With DFT-HSE06, we obtain for a Si dangling bond (backed by three Si, a centre of the Pb family) near the interface of SiO2 on biaxially strained Si0.75Ge0.25(110) (in-plane lattice constant of Si) (0.7 Å into the Si0.75Ge0.25 from interface 2, total charge 0, reaction: Si-H + HF → Si-F + H2) (remark: one path at one site in one model; an end point may not be fully relaxed; the products have a lower arrangement; not checked against measurements) a back-reaction barrier, E_b,rev of 1.30 eV.

With RPBE//r²SCAN+rVV10, we obtain for the etch step (*Si)2SiBr2 + Br(g) → (*Si)SiBr3 + *Si• (Br• breaking the Si-Si back bond; once the site has reacted with 1 Br2) on Si(100)-(2×1) surface with every surface dimer terminated by one Br per atom (cell area 1.18 nm²) (remark: r2SCAN+rVV10 missed its lab check on barriers; includes the strain of a crowded layer; its electronic state is in doubt; one ligand starts as a bridge to another atom; other bonds change too; semilocal DFT tends to lower or remove radicals' barriers) a transition-state energy relative to the final state, E_TS − E_FS of 1.39 eV.

Calculations on the reaction SiH2Cl2(g) + H* → SiH2Cl* + HCl(g) (exchange with a surface group; the molecule's Cl atom bonds to the surface group's H atom, and the rest of the molecule stays on the surface) at a surface N adatom on H-terminated GaN(0001)-(2×2) with N adatoms (surface supercell of 1.05 nm²) with RPBE//r²SCAN+rVV10 (remark: not checked against measurements; a higher saddle may lie on the way; the saddle covers only a later part of the step; the saddle covers only part of the step; the saddle may be that of another motion) yield a backward barrier from the adsorbed products of 0.01 eV.

Calculations on a Ge dangling bond (backed by two Ge and one Si) near the interface of SiO2 on relaxed Si0.25Ge0.75(001) (0.5 Å into the Si0.25Ge0.75 from interface 2, total charge 0, reaction: Ge-H + HF → Ge-F + H2) with r²SCAN+rVV10 (remark: one path at one site in one model; the products have a lower arrangement; not checked against measurements) yield a back-reaction barrier, E_b,rev of 1.04 eV and a reaction energy (negative = exothermic) of 0.54 eV.

Calculations on an O vacancy near the interface of GeO2 on Ge(001) (1.9 Å into the amorphous GeO2 from interface 1, total charge 0, reaction: Ge-Ge + H2O → Ge-OH + H-Ge) with DFT-r2SCAN (remark: one path at one site in one model; may include a change elsewhere in the stack; the products have a lower arrangement; not checked against measurements) yield a back-reaction barrier, E_b,rev of 0.99 eV and a reaction energy (negative = exothermic) of 0.66 eV.

With HISS, we obtain for a Si dangling bond back-bonded to three Si atoms near the Al2O3/Si(001) interface (0.5 Å into the Si from interface 2, the lower (001) face of Si against Al2O3, total charge 0, reaction: among the atoms of Si• + HCl, a step that breaks O-H) (remark: one path at one site in one model; a more direct path may be much lower; an end point may not be fully relaxed; more than one step, with one saddle converged; the path dips below its end; not checked against measurements) a back-reaction barrier, E_b,rev of 0.37 eV.

Calculations on V_O near the orthorhombic Hf0.5Zr0.5O2(100)/amorphous Al2O3 interface (0.8 Å into the orthorhombic Hf0.5Zr0.5O2 from interface 1, total charge 0, reaction: the O vacancy + H2 → 2 H on its cations) with r²SCAN+rVV10 (remark: one path at one site in one model; the bonds that change differ from those named; a carrier stays in the bands, so the reacting atoms have another charge; not checked against measurements) yield a back-reaction barrier, E_b,rev of 0.56 eV.

With RPBE//r²SCAN+rVV10, we obtain for the reaction SiH2(NEt2)2 → SiH2(NEt2)* + NEt2* (dissociative adsorption) on clean α-quartz SiO2(0001) terminated with Si–O–Si bridges (simulation cell of area 1.44 nm²) (remark: r2SCAN+rVV10 missed its lab check on barriers; another bond may react more easily; may be largely strain; the saddle may be that of another motion) an energy barrier in the reverse direction of 0.03 eV.

With HSE06-D3(BJ)//r²SCAN+rVV10, we obtain for the etch step (*N)2Si(OH)2 + H2O(g) → (*N)Si(OH)3 + *NH (H2O breaking the Si-N back bond; once the site has reacted with 1 H2O; the site also has a dative bond to *NH2) on (0001) face of beta-Si3N4 carrying 6.0 OH and 6.0 NH groups per square nanometer (in-plane cell area of 1.50 nm²) (remark: r2SCAN+rVV10 missed its lab check on barriers; a higher saddle may lie on the way; includes the relief of any strain from the step before; other bonds change too; the surface is metastable, as it has a lower form) a back-reaction barrier of 2.12 eV.

With rev-vdW-DF2//r²SCAN+rVV10, we obtain for the reaction AsH3(g) + Cl* → AsH2* + HCl(g) (exchange with a surface group; the two bonds swap partners) at a surface Ge atom on Cl-covered Ge(001)-2×1 (2.56 nm² cell) (remark: not checked against measurements; a higher saddle may lie on the way; the saddle covers only a later part of the step; the saddle covers only part of the step) a backward barrier from the adsorbed products of 0.62 eV.

Calculations on the reaction O-Sn(iPr)(NMe2)2* + H2O → O-Sn(iPr)(NMe2)(OH)* + HNMe2 (co-reactant's ligand exchange; following O-H* + Sn(iPr)(NMe2)3 → O-Sn(iPr)(NMe2)2* + HNMe2; the grafted Sn is bonded to one O of the surface) on hydroxylated rutile-SnO2(110) carrying 4.7 terminal OH nm⁻² and 4.7 bridging OH nm⁻² (surface supercell of 1.29 nm²) with rev-vdW-DF2//r²SCAN+rVV10 (remark: r2SCAN+rVV10 missed its lab check on barriers; a lower path may exist; other bonds change too; sensitive to the slab's thickness) yield a backward barrier from the adsorbed products of 0.65 eV and an E_a,overall incl. desorption (largest energy increase from any state to a later one) of 0.63 eV.

With RPBE//r²SCAN+rVV10, we obtain for the reaction O-H* + SiMe3(OMe) → O-SiMe3* + MeOH (first ligand exchange) on hydroxylated α-Al2O3(0001), with 15.3 bridging OH per nm² (1.37 nm² cell) (remark: r2SCAN+rVV10 missed its lab check on barriers) a barrier of the reverse reaction, largest rise from a local minimum to a saddle point of 0.06 eV.

With DFT-HSE06, we obtain for a Ge dangling bond back-bonded to three Ge atoms near the SiO2/Ge(001) interface (1.1 Å into the Ge from interface 2, total charge +1, reaction: Ge-H → bare Ge + H in a nearby bond) (remark: one path at one site in one model; the products have a lower arrangement; a carrier stays in the bands, so the reacting atoms have another charge; not checked against measurements) a back-reaction barrier, E_b,rev of 0.57 eV and a reaction energy (negative = exothermic) of 1.39 eV.

With RPBE//r²SCAN+rVV10, we obtain for the etch step *InCl2 + Cl2(g) → *InCl2-Cl + Cl (on 1 As) (Cl2 splitting its Cl-Cl bond; once the site has reacted with 2 Cl2) on bare (110) facet of InAs (cell area 1.57 nm²) (remark: not checked against measurements; a higher saddle may lie on the way; a lower path may exist; other bonds change too; the product isn't quite the equation's; the saddle covers only a later part of the step; the saddle covers only part of the step; the saddle may be that of another motion) a transition-state energy relative to the final state, E_TS − E_FS of 1.13 eV.

With HISS, we obtain for an O dangling bond backed by one Hf near the amorphous HfO2/monolayer WSe2 interface (1.2 Å into the amorphous HfO2 from interface 1, total charge 0, reaction: O-H → bare O + H on a nearby anion) (remark: one path at one site in one model; the atom ends bonded to another, not bare; not checked against measurements) a back-reaction barrier, E_b,rev of 0.55 eV and a reaction energy (negative = exothermic) of 1.29 eV.

With ωB97M-V//r²SCAN+rVV10, we obtain for the etch step *InBr + Br2(g) → *InBr-Br + Br (on 1 P), where Br is shared with In (Br2 splitting its Br-Br bond; once the site has reacted with 1 Br2) on bare (110) facet of InP (cell area 1.47 nm²) (remark: not checked against measurements; a higher saddle may lie on the way; a lower path may exist; the saddle covers only a later part of the step; the saddle covers only part of the step) a transition-state energy relative to the final state, E_TS − E_FS of 0.08 eV.

Calculations on the etch step Cl(g) → Cl (on the site's own Ge), with none of the surface's bonds parted, though Ge-Ge is stretched to 3.0 Å (the first reaction of Cl• near the Ge-Si dimer bond of (*Ge)2(*SiCl)GeCl) on Si0.5Ge0.5(100) (2×1) reconstruction with one Cl on each atom of the dimers (one Ge whose initial neighbour distances are Cl 2.16, Ge 2.44, Ge 2.45, Si 2.47 Å, in a 1.22 nm² cell) with HSE06-D3(BJ)//r²SCAN+rVV10 (remark: this method missed its lab check on barriers; a structure isn't fully relaxed; another bond may react more easily; its electronic state is in doubt; one random arrangement of the alloy; semilocal DFT tends to lower or remove radicals' barriers; the etchant has already bound at the start; the saddle covers only part of the step; the saddle may be that of another motion) yield a transition-state energy relative to the final state, E_TS − E_FS of 0.30 eV.

With r²SCAN+rVV10, we obtain for the etch step *Zr + *NH2 + HCl(g) → *Zr-Cl + NH3(g) (HCl turning NH2 into NH3; once the site has reacted with 2 HCl) on bare (100) facet of ZrN (cell area 1.36 nm²) (remark: not checked against measurements; a barrierless path may exist; a higher saddle may lie on the way; the saddle covers only a later part of the step; the saddle covers only part of the step) a backward barrier from the adsorbed product state of 1.95 eV.

Calculations on a regular Zn-O bond near the interface of amorphous Al2O3 on ZnO(11-20) (0.1 Å into the ZnO from interface 1, total charge 0, reaction: Zn-O + H2 → Zn-H + H-O) with r²SCAN+rVV10 (remark: one path at one site in one model; not checked against measurements) yield a back-reaction barrier, E_b,rev of 0.40 eV.

Calculations on an O vacancy near the interface of orthorhombic Hf0.5Zr0.5O2(100) on amorphous SiO2 (1.8 Å into the orthorhombic Hf0.5Zr0.5O2 from interface 1, total charge +2, reaction: H in the O vacancy + H on a nearby anion → the vacancy + H2) with DFT-r2SCAN (remark: one path at one site in one model; may include a change elsewhere in the stack; not checked against measurements) yield a back-reaction barrier, E_b,rev of 3.21 eV.

Calculations on a Si dangling bond back-bonded to three Si atoms near the HfO2/Si(001) interface (0.6 Å into the Si from interface 1, the upper (001) face of Si against HfO2, total charge -1, reaction: Si-H + H in a bond of the channel → bare Si + H2) with DFT-HSE06 (remark: one path at one site in one model; the products have a lower arrangement; this method missed its lab check) yield a back-reaction barrier, E_b,rev of 0.72 eV and a reaction energy (negative = exothermic) of 0.15 eV.

Calculations on a Si dangling bond back-bonded to three Si atoms near the HfSiO4/Si(001) interface (0.5 Å into the Si from interface 2, the lower (001) face of Si against HfSiO4, total charge +1, reaction: Si-H → bare Si + H in a nearby bond) with DFT-r2SCAN (remark: one path at one site in one model; the same calculation in HSE06 missed its lab check) yield a back-reaction barrier, E_b,rev of 0.50 eV.

With RPBE//r²SCAN+rVV10, we obtain for the etch step *AsH2 + *AsH → *As + AsH3(g) (AsH3 forming from AsH2 and a neighbouring AsH; once the site has reacted with 3 HBr) on unpassivated GaAs(110) surface (in-plane cell area of 1.35 nm²) (remark: not checked against measurements; the initial surface may have a lower form; the product's form varies between like surfaces) a backward barrier from the surface-bound products of 0.23 eV.

With DFT-HSE06, we obtain for near-interface O vacancy in Al2O3/GaN(0001) (2.9 Å into the amorphous Al2O3 from interface 2, the N face, (000-1), of GaN against Al2O3, total charge +1, reaction: H in the O vacancy → the vacancy + H on a nearby anion) (remark: one path at one site in one model; the products have a lower arrangement; not checked against measurements) a back-reaction barrier, E_b,rev of 0.53 eV and a reaction energy (negative = exothermic) of 1.80 eV.